First-principles data

crystal & space group & case & theory & remark & result \\
\hline
cubic copper & Fm-3m & Au impurity on the (111) surface, unreconstructed vicinal (557) surface, A-type steps, terrace width 12.4 Å, one Au per 7.6 Å of step length, relative to Au substituting for a surface Cu atom at the terrace center & DFT-PBEsol & not checked against measurements & substitutional site energy at a step-edge Cu position -0.02 eV; site energy for substitution of a top-layer Cu atom at the foot of the step 0.06 eV; site energy of the solute adsorbed at the step, with a bulk reservoir for the extra copper atom 0.26 eV; relative energy of the adatom-on-terrace configuration (additional Cu atom taken at the bulk energy per atom) 0.94 eV \\
cubic boron phosphide & F-43m & C substituting for P at the (111) coherent twin boundary, rotation twin, charge state -1, relative to the same bulk site on the lower-energy side of the polar boundary & PBEsol on rescaled r2SCAN geometries (VASP) & not checked against measurements; uncertain by about 0.005 eV from the potential step across the fault & segregation energy in a hexagonally stacked layer 1.0 Å from the fault centre towards the cation face 0.070 eV; relative defect energy ΔE at a cubic (k) site 1.6 Å from the fault mid-plane towards the anion-polar face 0.042 eV; site energy at 3.6 Å from the fault center toward the cation face (cubic stacking) 0.007 eV \\
Mo & Im-3m & solute Zn on the (110) surface, unreconstructed, with the step along [1-11], on the vicinal (5 4 -1) surface with terraces 11.5 Å wide, one Zn per 8.1 Å of step, relative to Zn in place of a top-layer Mo atom in the terrace's middle & RPBE on rescaled PBEsol geometries & not checked against measurements & substitutional site energy at a step-edge Mo position -0.24 eV; site energy for substitution of a top-layer Mo atom at the foot of the step 0.72 eV; site energy of the solute adsorbed at the step, with a bulk reservoir for the extra molybdenum atom -0.22 eV; relative energy of the adatom-on-terrace configuration (additional Mo atom taken at the bulk energy per atom) 0.31 eV \\
hexagonal silicon carbide & P63mc & O occupying the Si lattice site at a (4,4)-type quadruple Shockley fault lying in the (0001) plane, polytype 4H, Zhdanov indices listed towards the silicon face, defect charge 0, with respect to its h site in the unfaulted crystal & HSE06 on r2SCAN geometries (VASP) & not checked against measurements & site energy E_site in hexagonal (ABA) stacking at a distance of 0.9 Å from the central plane of the fault in the anion-face direction -0.008 eV; site energy at 1.6 Å from the fault center toward the cation face (cubic stacking) -0.008 eV \\
GaAs & F-43m & Mn on Ga's site at the antiphase boundary on (110), after sliding sideways from the ideal structure, charge -1, relative to its site in the bulk & r2SCAN (VASP) & not checked against measurements; the reference site may not be converged & segregation energy at a site with 1 gallium and 3 arsenic neighbours, 0.9 Å from the fault centre 0.476 eV; segregation energy at a site with 4 arsenic neighbours, 3.0 Å from the fault centre -0.088 eV; segregation energy at a site with 4 arsenic neighbours, 5.0 Å from the fault centre 0.012 eV; segregation energy at a site with 4 arsenic neighbours, 7.0 Å from the fault centre -0.040 eV \\
hexagonal cadmium selenide & P63mc & Al_Cd at the (0001) I2 stacking fault, charge state +1, relative to its bulk site on the lower-energy side of the polar fault & HSE06 on r2SCAN geometries (VASP) & not checked against measurements; uncertain by about 0.01 eV from the potential step across the fault & site energy at 0.4 Å from the fault center toward the cation face (cubic stacking) 0.024 eV; relative defect energy ΔE at a cubic (k) site 3.1 Å from the fault mid-plane towards the anion-polar face -0.005 eV \\